Calculated properties

| Formula | Space group | Method | Shear modulus [GPa] | Young's modulus [GPa] | Poisson ratio | Density [g/cm³] | Hydrostatic bulk modulus [GPa] | Universal anisotropy index |
|---|---|---|---|---|---|---|---|---|
| Y4BiAsTe2 | P2/m | r²SCAN+rVV10 | 40.8 | 102 | 0.25 | 6.54 | 68.0 | 1.2 |